Simulation summary

2H-molybdenum(IV) sulfide, substitutional In on the Mo site / HSE06 hybrid DFT / minimum In–S interatomic distance in charge state 0 2.55 Å / distance of the In atom from the lattice site, charge 0 0.05 Å / minimum In–S interatomic distance in charge state -1 2.54 Å / distance of the In atom from the lattice site, charge -1 0.04 Å / minimum In–S interatomic distance in charge state -2 2.52 Å / distance of the In atom from the lattice site, charge -2 0.05 Å